DFT results

Crystal  Symmetry  Theory  Remark  Energy of the lowest non-ferromagnetic order relative to the ferromagnetic state [meV per magnetic atom]
RbCrCl3 (rubidium chromium chloride)  P4/mbm  r2SCAN+U+rVV10  -  8
Cs2Mn7As4Te2  Pmm2  r2SCAN+rVV10  -  -351
MnNi2  Pnma  r2SCAN meta-GGA  the magnetic order is undecided  0.0
Mn2ZrW2I14 (manganese zirconium tungsten iodide)  C2  r2SCAN+U+rVV10  -  -96
Li5Fe3Ga2O10  Pm  r2SCAN+U  -  -231
Ca3Mn2N2F4  Immm  r2SCAN meta-GGA  -  -600
Cs3Co2Fe3O10 (cesium cobalt iron oxide)  C2  r2SCAN+U  -  -554
BaSr2Mn3O9 (barium strontium manganese oxide)  P4/mmm  r2SCAN+U  -  -37
Mn2Fe3F15 (manganese iron fluoride)  C2  r2SCAN+U  -  -79
NaPbFe2O6  Fm-3m  r2SCAN meta-GGA  -  72
Ag3Ni2F7 (silver nickel fluoride)  Amm2  r2SCAN+U  -  -6
CsFe2(PO4)2  I-4  r2SCAN meta-GGA  -  -11.7
Gd2ZnSi2 (gadolinium zinc silicide)  P4/mbm  r2SCAN meta-GGA  -  -22
CrWF6 (chromium tungsten fluoride)  R-3  r2SCAN+rVV10  -  15
Sr2CoO4 (strontium cobalt oxide)  C2/m  r2SCAN+U  -  -30
NaCrCl3 (sodium chromium chloride)  Pnma  r2SCAN+rVV10  -  5
spinel cobalt orthotitanate  Fd-3m  r2SCAN+U  -  5
Sr2Ca2Mn3O9  Imm2  r2SCAN meta-GGA  -  -151.1
MnCoSi (manganese cobalt silicide)  P-62m  r2SCAN meta-GGA  -  94
Na3Gd3Mg2S8 (sodium gadolinium magnesium sulfide)  C2  DFT (PBE)  -  -3
Fe2Hf5O13 (iron hafnium oxide)  P2/m  DFT (PBE)  -  -518
Mn5Pd13Ge2 (manganese palladium germanide)  Amm2  DFT (PBE)  -  9
CrAs2O7  P1  r2SCAN+U  the magnetic order is undecided  0.5
KFe2OF5  P4/mmm  r2SCAN+U  -  -232